Computed values

La$_3$Ir$_7$Ga$_2$ [R-3m] / r2SCAN / imaginary part of the dielectric constant due to interband transitions at 0.5 eV: 77 / imaginary part of the dielectric constant due to interband transitions at 0.75 eV: 64 / imaginary part of the dielectric constant due to interband transitions at 1 eV: 53 / imaginary part of the dielectric constant due to interband transitions at 1.25 eV: 44 / imaginary part of the dielectric constant due to interband transitions at 1.5 eV: 49 / imaginary part of the dielectric constant due to interband transitions at 2 eV: 28
MAB phase Mo2AlB2 [Cmmm] / r2SCAN / imaginary part of the dielectric constant due to interband transitions at 3 eV: 23 / imaginary part of the dielectric constant due to interband transitions at 5 eV: 10
Sr$_2$AgAu$_3$Bi$_4$ [P-4m2] / r2SCAN+rVV10 / imaginary part of the dielectric constant due to interband transitions at 3 eV: 15 / imaginary part of the dielectric constant due to interband transitions at 5 eV: 6.1
Ca4PtAu3 [Pmm2] / r2SCAN / imaginary part of the dielectric constant due to interband transitions at 0.5 eV: 24 / imaginary part of the dielectric constant due to interband transitions at 0.75 eV: 17 / imaginary part of the dielectric constant due to interband transitions at 1 eV: 21 / imaginary part of the dielectric constant due to interband transitions at 1.25 eV: 15 / imaginary part of the dielectric constant due to interband transitions at 1.5 eV: 11 / imaginary part of the dielectric constant due to interband transitions at 2 eV: 10
Y$_2$FeAu [P4/mmm] / r2SCAN / imaginary part of the dielectric constant due to interband transitions at 0.5 eV: 81 / imaginary part of the dielectric constant due to interband transitions at 0.75 eV: 46 / imaginary part of the dielectric constant due to interband transitions at 1 eV: 31 / imaginary part of the dielectric constant due to interband transitions at 1.25 eV: 29 / imaginary part of the dielectric constant due to interband transitions at 1.5 eV: 18 / imaginary part of the dielectric constant due to interband transitions at 2 eV: 9.0
YMgSc$_4$Se$_8$ [R3m] / r2SCAN+rVV10 / imaginary part of the dielectric constant due to interband transitions at 0.5 eV: 2.5 / imaginary part of the dielectric constant due to interband transitions at 0.75 eV: 2.3 / imaginary part of the dielectric constant due to interband transitions at 1 eV: 0.76 / imaginary part of the dielectric constant due to interband transitions at 1.25 eV: 0.67 / imaginary part of the dielectric constant due to interband transitions at 1.5 eV: 0.36 / imaginary part of the dielectric constant due to interband transitions at 2 eV: 0.15
EuPb3 [Pm-3m] / r2SCAN / imaginary part of the dielectric constant due to interband transitions at 0.5 eV: 134 / imaginary part of the dielectric constant due to interband transitions at 0.75 eV: 111 / imaginary part of the dielectric constant due to interband transitions at 1 eV: 81 / imaginary part of the dielectric constant due to interband transitions at 1.25 eV: 64 / imaginary part of the dielectric constant due to interband transitions at 1.5 eV: 46 / imaginary part of the dielectric constant due to interband transitions at 2 eV: 17
BaMg$_5$In$_2$ [Immm] / r2SCAN / imaginary part of the dielectric constant due to interband transitions at 0.5 eV: 39 / imaginary part of the dielectric constant due to interband transitions at 0.75 eV: 30 / imaginary part of the dielectric constant due to interband transitions at 1 eV: 20 / imaginary part of the dielectric constant due to interband transitions at 1.25 eV: 21 / imaginary part of the dielectric constant due to interband transitions at 1.5 eV: 35 / imaginary part of the dielectric constant due to interband transitions at 2 eV: 25
Ca5CuZn4 [P4/mmm] / r2SCAN / imaginary part of the dielectric constant due to interband transitions at 0.5 eV: 48 / imaginary part of the dielectric constant due to interband transitions at 0.75 eV: 15 / imaginary part of the dielectric constant due to interband transitions at 1 eV: 6.9 / imaginary part of the dielectric constant due to interband transitions at 1.25 eV: 4.7 / imaginary part of the dielectric constant due to interband transitions at 1.5 eV: 4.1 / imaginary part of the dielectric constant due to interband transitions at 2 eV: 5.7
UIn3 [Pm-3m] / r2SCAN / imaginary part of the dielectric constant due to interband transitions at 0.5 eV: 17 / imaginary part of the dielectric constant due to interband transitions at 0.75 eV: 23 / imaginary part of the dielectric constant due to interband transitions at 1 eV: 38 / imaginary part of the dielectric constant due to interband transitions at 1.25 eV: 31 / imaginary part of the dielectric constant due to interband transitions at 1.5 eV: 35 / imaginary part of the dielectric constant due to interband transitions at 2 eV: 33
Mg$_5$Pt$_2$ [Ibam] / r2SCAN / imaginary part of the dielectric constant due to interband transitions at 0.5 eV: 76 / imaginary part of the dielectric constant due to interband transitions at 0.75 eV: 35 / imaginary part of the dielectric constant due to interband transitions at 1 eV: 27 / imaginary part of the dielectric constant due to interband transitions at 1.25 eV: 20 / imaginary part of the dielectric constant due to interband transitions at 1.5 eV: 22 / imaginary part of the dielectric constant due to interband transitions at 2 eV: 11
Mo2Co3Ga [P63/mmc] / r2SCAN / imaginary part of the dielectric constant due to interband transitions at 0.5 eV: 84 / imaginary part of the dielectric constant due to interband transitions at 0.75 eV: 64 / imaginary part of the dielectric constant due to interband transitions at 1 eV: 52 / imaginary part of the dielectric constant due to interband transitions at 1.25 eV: 42 / imaginary part of the dielectric constant due to interband transitions at 1.5 eV: 33 / imaginary part of the dielectric constant due to interband transitions at 2 eV: 30
PdPtTe$_3$ [R-3] / r2SCAN+rVV10 / imaginary part of the dielectric constant due to interband transitions at 3 eV: 10 / imaginary part of the dielectric constant due to interband transitions at 5 eV: 5.6
MgIrIn$_4$ [Pmma] / r2SCAN / imaginary part of the dielectric constant due to interband transitions at 3 eV: 18 / imaginary part of the dielectric constant due to interband transitions at 5 eV: 5.9
Pd$_4$CuSb$_2$ [P4/mmm] / r2SCAN / imaginary part of the dielectric constant due to interband transitions at 0.5 eV: 65 / imaginary part of the dielectric constant due to interband transitions at 0.75 eV: 18 / imaginary part of the dielectric constant due to interband transitions at 1 eV: 8.3 / imaginary part of the dielectric constant due to interband transitions at 1.25 eV: 4.8 / imaginary part of the dielectric constant due to interband transitions at 1.5 eV: 3.5 / imaginary part of the dielectric constant due to interband transitions at 2 eV: 5.7
Mg$_4$Pd$_2$Ag [R-3m] / r2SCAN / imaginary part of the dielectric constant due to interband transitions at 3 eV: 6.9 / imaginary part of the dielectric constant due to interband transitions at 5 eV: 3.2